crystal & symmetry & case & functional & energy difference ΔE with respect to the unstrained lattice [meV/atom] & mean in-plane normal stress in the tension-positive convention [GPa] \\
\hline
cubic Cu2S & Pn-3m & ε_biax = +1.5% in the (001) plane & MACE-MPA-0 (machine-learned potential) & 0.327 & 0.190 \\
orthorhombic ordered In0.5Ga0.25Al0.25As & Pmm2 & ε_biax = +3.6% in the (010) plane & GGA-PBEsol & 23.31 & 4.013 \\